| Compound | Symmetry | Functional | net magnetic moment μ [μB per atom] |
|---|---|---|---|
| ZnRuFeMo | F4̄3m | r²SCAN | 0.00 |
| NiSiF6·6H2O | R-3 | r²SCAN+U+rVV10 | 0.08 |
| Pt₁₂NiO₁₆ | P1̄ | r²SCAN+U | 0.07 |
| Ni₁₂Cr₃V | P4/mmm | r²SCAN | 0.48 |
| NaCeIn4S8 | R3m | r²SCAN+rVV10 | 0.00 |
| Rb3MoO4 | Pmn21 | r²SCAN+U+rVV10 | 0.00 |
| Sc2ZrCo5B2 | P4/mbm | r²SCAN | 0.03 |
| NiIrPt2 | R3m | r²SCAN | 0.00 |
| EuLi₄N₂ | I4₁/amd | r²SCAN | 1.00 |
| Ni₁₂Mn₃Si | P4/mmm | r²SCAN | 1.08 |
| MgFeP | P4/nmm | r²SCAN | 0.00 |
| Ca3NbO6 | R-3 | r²SCAN | 0.10 |
| NaCa₃C₄O₁₂ | R32 | r²SCAN | 0.05 |
| Rb2USnSe4 | P2/m | r²SCAN+rVV10 | 0.00 |
| Ga₄Ni₅Y₂ | Fmmm | r²SCAN | 0.02 |
| Mn3O4F2 | C2/m | r²SCAN+U | 0.78 |
| ZnCo₅La₁₂ | Immm | r²SCAN | 0.00 |
| GaFe₃Nb₂ | P6₃/mmc | r²SCAN | 0.00 |
| CuV₂ | P2₁/m | r²SCAN | 0.00 |
| MoCsCl₆ | R3m | r²SCAN+U+rVV10 | 0.12 |
| Y4CoSn | C2/c | r²SCAN | 0.00 |
| Sn₂CeBaS₆ | Pmc2₁ | r²SCAN | 0.09 |
| chromium(III) phosphide | P6₃/mmc | r²SCAN | 0.00 |
| CoHfSc | C2/m | r²SCAN | 0.00 |
| V₂CrGaO₆ | R3 | r²SCAN+U | 0.10 |
| IrRu₂O₆ | P321 | r²SCAN | 0.09 |
| PuRb₃O₄ | P2/c | r²SCAN | 0.00 |
| CsMnIn2Cl5 | I4/mcm | r²SCAN+U+rVV10 | 0.00 |
| Mo4Al3 | I4/mmm | r²SCAN | 0.05 |
| Pu₂TlI₆ | P3̄1m | r²SCAN+rVV10 | 1.22 |
| NiRbAsF₆ | P3 | r²SCAN+U | 0.22 |
| AuNi₆W | P4/mmm | r²SCAN | 0.00 |